Calculated properties

Formula  Space group  Theory  Computed minimum direct band gap [eV]  Computed electronic band gap E_g with SOC included [eV]
Cs₂PbTe₂  Ibam  HSE06  2.16  1.80